At the B2GP-PLYP-D3(BJ)//ωB97X-D3(BJ) level, the dissociative (e,2e) reaction of gas-phase BCl3(OH2) leading to neutral BCl2(OH2) and the Cl⁺ ion (remark: not checked against measurements) shows a 0 K thermochemical threshold energy of 17.79 eV.

At the PBE0-D3(BJ)//ωB97X-D3(BJ) level, the gas-phase ion-pair formation e⁻ + SnCpCl3 → SnCl3⁻ + Cp⁺ + e⁻ (remark: not checked against measurements) shows a 0 K thermochemical threshold energy of 6.39 eV.

At the r²SCAN-D4//ωB97X-D3(BJ) level, the gas-phase dissociative electron attachment e⁻ + MoHCl2 → MoCl2⁻ + H (remark: not checked against measurements) shows a 0 K thermochemical threshold energy of 0.15 eV.

At the PBE0-D3(BJ)//ωB97X-D3(BJ) level, the gas-phase dissociative ionization e⁻ + ZrCl2(NMe2) → ZrCl2 + NMe2⁺ + 2 e⁻ (remark: not checked against measurements; a ground state's spin is unsure; the ion is taken intact, though it has a lower isomer) shows a 0 K thermochemical threshold energy of 12.71 eV.

At the r²SCAN-D4//ωB97X-D3(BJ) level, the gas-phase ion-pair formation e⁻ + CoF(CO)2 → Co(CO)2⁺ + F⁻ + e⁻ (remark: not checked against measurements) shows a 0 K thermochemical threshold energy of 8.76 eV.

At the ωB97M-V//ωB97X-D3(BJ) level, Cu atom loss on electron ionization of gas-phase Cu(OAc) (giving rearranged OAc⁺ + 2e⁻) (remark: not checked against measurements) shows a 0 K thermochemical threshold energy of 11.18 eV.

At the r²SCAN-D4//ωB97X-D3(BJ) level, dissociative electron attachment to gas-phase TaCl5(NH3) yielding Cl⁻ and TaCl4(NH3) (remark: not checked against measurements) shows a 0 K thermochemical threshold energy of 0.37 eV.

At the PBE0-D3(BJ)//ωB97X-D3(BJ) level, the gas-phase dissociative ionization e⁻ + SnHBr2 → SnHBr⁺ + Br + 2 e⁻ (remark: not checked against measurements) shows a 0 K thermochemical threshold energy of 10.89 eV.

At the r²SCAN-D4//ωB97X-D3(BJ) level, dissociative electron attachment to gas-phase SnCl3(OAc) yielding Cl⁻ and SnCl2(OAc) (remark: not checked against measurements) shows a 0 K thermochemical threshold energy of -0.13 eV.

According to PBE0-D3(BJ)//ωB97X-D3(BJ), the gas-phase dissociative electron attachment e⁻ + MoCl3 → MoCl2 + Cl⁻ (remark: not checked against measurements) has a 0 K thermochemical threshold energy of 0.43 eV.

At the B2GP-PLYP-D3(BJ)//ωB97X-D3(BJ) level, the gas-phase DI channel e⁻ + TaCl2Br → 2e⁻ + TaCl2⁺ + Br (remark: not checked against measurements; a ground state's spin is unsure) shows a 0 K thermochemical threshold energy of 11.83 eV.

According to B2GP-PLYP-D3(BJ)//ωB97X-D3(BJ), the gas-phase dissociative electron attachment e⁻ + RhCl(CO)3 → RhCl(CO)2⁻ + CO (remark: not checked against measurements) has a 0 K thermochemical threshold energy of -1.05 eV.